DFT results

formula & symmetry & system & method & remark & result & measured \\
\hline
Nb5Te2 & I4/mmm & (001) surface & r2SCAN+rVV10 & - & γ$_{surf}$ 0.25 J/m2 & - \\
Ca$_2$Rh$_3$Al & R$\bar{3}$m, rhombohedral & - & r²SCAN & - & net spin moment 0.00 μB/atom & - \\
Ga$_2$GeSe & I$\bar{4}$2d, tetragonal & - & r²SCAN & - & atomic volume 23.8 Å^3/atom & - \\
BaSrBi3 & Pnna & - & r2SCAN+rVV10 & - & net spin moment 0.00 μB/atom & - \\
RbBiO$_2$ & C2/c, monoclinic & - & HSE06+D3 & - & atomic volume 19.9 Å^3/atom & - \\
Mg5Hf3 & P4/mmm & (001) surface & r²SCAN & - & γ$_{surf}$ 0.80 J/m2 & - \\
ordered Cs$_{0.75}$Rb$_{0.25}$O$_2$ & I$\bar{4}$2m, tetragonal & - & r²SCAN & - & density 3.48 g cm⁻³; decomposition energy ΔE$_d$ (compound minus competing phases) 51 meV atom⁻¹; energy of cohesion 3.03 eV per atom & - \\
rhombohedral Bi2Se3 & R-3m & no spin & r2SCAN+D4 & - & density 7.41 g cm⁻³ & Bi2Se3 (trigonal, R-3m): density 7.4 g/cm³ \\
AlB$_{31}$N$_{32}$ & Imm2, orthorhombic & - & HSE06+D3 & - & calculated E$_g$ 5.50 eV & - \\
PbBi$_8$Ge$_7$Se$_{20}$ & P3m1, trigonal & - & r2SCAN+rVV10 & - & density 6.92 g cm⁻³; decomposition energy ΔE$_d$ (compound minus competing phases) 41 meV atom⁻¹; energy of cohesion 3.28 eV per atom & - \\
half-Heusler ZrRuSb(110) & - & - & PBEsol & - & electron work function 3.99 eV & - \\
MgCu$_{2}$SiTe$_{4}$(001) surface & I$\bar{4}$2m, no. 121 & - & r²SCAN & - & IP 4.85 eV & - \\
spinel MnFe2O4 & Fd-3m & gap: HSE06, wavelength: 589, thickness: 500 & r2SCAN+U with independent particles and HSE06's gap, where absorption reaches 1 per μm & 0.57 eV above the gap & absorption onset (α = 1 μm⁻¹) 2.20 eV & - \\
In$_4$GeS$_3$(001) & I4/mmm, tetragonal & - & r²SCAN & - & r2SCAN molecular adsorption energy of H$_2$O -0.54 eV & - \\
Ba$_2$Zn$_2$(PO$_4$)$_2$(SeO$_3$) & P2$_1$/c, monoclinic & - & an estimate of Ce³⁺'s light (r2SCAN+U ΔSCF and a learned potential's force constants, scaled to measurement) & - & estimated Ce³⁺ 5d→4f emission energy 3.92 eV & - \\
Co$_3$Sn$_7$(100) & Im$\bar{3}$m, cubic & - & r²SCAN & on (100), nearest to Co and Sn & r2SCAN dissociative adsorption energy of H$_2$ (adjacent fragments) 0.10 eV & - \\